First-principles data

Calculations on a (11-20)-oriented BiCa2S surface in R-3m (4.0 Å film) with HSE06 (remark: doubtful) yield a calculated smallest direct gap of 0.691 eV.
Calculations on KAsF6 in C2/m with HISS yield a calculated smallest direct gap of 9.617 eV.
With WC, we obtain for a (100)-oriented Al4InPSb4 surface in I-4 (14.4 Å film) a calculated smallest direct gap of 0.596 eV.
Calculations on WLiNa3O5 in P-1 with N12-SX yield a calculated smallest direct gap of 5.335 eV.
With PBEsol, we obtain for a (100)-oriented Zn3Cd2S4Se surface in I-4m2 (5.9 Å film) a calculated smallest direct gap of 1.708 eV.
With TPSS, we obtain for CsZnBr3 in C2/m a calculated smallest direct gap of 4.151 eV.
Calculations on a (010)-oriented MgF2 surface in Pbcn (11.1 Å film) with sX-LDA yield a calculated smallest direct gap of 8.841 eV. Experimentally, bulk MgF2 (P42/mnm) has a band gap of 12.0 eV.
With vdW-DF2, we obtain for Ga2Sr3O6 in I4/mmm a calculated smallest direct gap of 1.891 eV.